First-principles data

cadmium indium selenide in Ama2, No. 40
functional: PET-MAD-S 1.6 (machine-learned potential)
energy relative to the I-4 order: 16.84 meV/atom

TaAl in P4/mmm, No. 123
functional: rSCAN
volume: 17 Å³ per atom